3C-SiC (F-43m), (110) surface, 6.2 Å film, hydrogen-capped by PBEsol+D3 (remark: doubtful: it includes the strain energy of another functional's geometry) => E_surf with the bulk solid and H2 molecules as reference states 0.029 J m-2
2H-Si0.5Ge0.5, (10-10) surface plane, 6.8 Å film with H-terminated surfaces by MACE-MPA-0 (machine-learned potential) => E_surf with the bulk solid and H2 molecules as reference states 0.153 J m-2
Si, (110) surface plane, 7.7 Å film with H-terminated surfaces by SevenNet-0 (machine-learned potential) => E_surf with the bulk solid and H2 molecules as reference states -0.028 J m-2
Ge, (111) surface plane, 13.1 Å film with H-terminated surfaces by PBEsol => E_surf with the bulk solid and H2 molecules as reference states 0.290 J m-2
ordered Sn0.25Ge0.75 (P-3m1, no. 164), (10-10) surface plane, 7.2 Å film with H-terminated surfaces by LDA (remark: doubtful: it includes the strain energy of another functional's geometry) => E_surf with the bulk solid and H2 molecules as reference states 0.170 J m-2
SnSiGe2 (R3m), (11-20) surface, 4.2 Å film, hydrogen-capped by MACE-MPA-0 (machine-learned potential) => E_surf with the bulk solid and H2 molecules as reference states 0.179 J m-2
zincblende Sn0.5Ge0.5, (110) surface plane, 10.8 Å film with H-terminated surfaces by LDA => E_surf with the bulk solid and H2 molecules as reference states 0.269 J m-2